Formula	Space group	Case	Functional	Remark	Result
Cs4HgP2	R-3m	(11-20) surface, 12.2 Å film	DFT-r2SCAN	-	electron affinity χ 1.36 eV
La2Cu2O5	C2/m, no. 12	-	DFT-PBEsol	-	average DOS within approximately ±0.4 eV of the Fermi level 0.234 states/eV per atom
Cr8N	P42/mnm, no. 136	-	DFT (LDA)	-	theoretical VBM–CBM gap 0.00 eV
VSe2H	R3m, no. 160	-	rVV10	without LO-TO splitting	highest-frequency Γ mode without LO–TO splitting 1004 cm⁻¹
Ca3TeC3	P-6m2, no. 187	-	DD-RSH-CAM	-	optical absorption threshold at 10 per micron 2.978 eV; reflectivity R(λ = 589 nm) 19.63 %; index of refraction at 589 nm 2.591; k at 589 nm 0.000; index of refraction at 193 nm 2.223; k at 193 nm 1.414
ScNaNb2O7	C2, no. 5	-	DFT-PBEsol	doubtful	electron band mass 2.27 m_0
La5Cu4P4O4Cl2	I4/mmm	-	DFT-r2SCAN	-	lattice parameter a 4.063 Å; c 40.90 Å
Mg5YAg6	P2/m, no. 10	substitutional In on the Mg site (InMg) (site 1 of 3), dopant: In, 10%	DFT (LDA)	-	average DOS within approximately ±0.4 eV of the Fermi level 0.343 states/eV per atom
Sn7Si9	Cm, no. 8	substitutional As on the Si site (AsSi) (site 3 of 9), 1 out of 27	DFT-r2SCAN	doubtful: it includes the strain energy of another functional's geometry	substitution energy E_sub 0.16 eV
TiNi3Zn2	P-3m1	(10-10) surface, 10.6 Å film	MACE-MPA-0 (machine-learned potential)	-	surface energy 1.83 J/m²
Mn4GeS8	F-43m, no. 216	(001)-oriented surface, slab thickness = 13.9 Å	SevenNet-0 (machine-learned potential)	-	surface energy 0.15 J/m²
Mg3Pb5S8	Amm2, no. 38	substitutional Ga on the Mg site (GaMg) (site 1 of 2), 1 out of 6	DFT-PBEsol	doubtful: it relaxed to a cell whose proportions differ from the given one's by over 8%	substitution energy E_sub 2.35 eV
Mg3Ir2RhGa3	P-62m, no. 189	-	DFT-r2SCAN	-	volume 15.5 Å^3/atom
Sr2Pd3ZnSi4	C222	Cu substituting for Pd (4-fold site), 1 in 9	PET-OMat-S (machine-learned potential)	-	substitution energy E_sub 0.95 eV
Y4SbP2Bi	P4/mmm, no. 123	-	LAK	-	average DOS within approximately ±0.4 eV of the Fermi level 0.086 states/eV per atom
Ge2Sb4S3Te5	Cm, no. 8	-	DFT-HSE06	-	theoretical energy of the lowest unoccupied state relative to the highest occupied state 0.087 eV